{"formula": "2H-MoS2", "case": "carbon-tungsten pair (CS–WMo), 2H polytype, at the measured lattice, charge 0, Cs symmetry", "xc": "DFT (PBEsol)", "C–W bond length at the defect [angstrom]": 2.020}